formula, symmetry, case, method, surface energy [J m⁻²]
Zr3NbN4(11-20) surface, "R-3m, no. 166", 8.0 Å thick layer, DFT-r2SCAN, 2.73
Hf4NiGe(100) surface, "I422, no. 97", 6.5 Å thick layer, PET-OMat-S (machine-learned potential), 1.96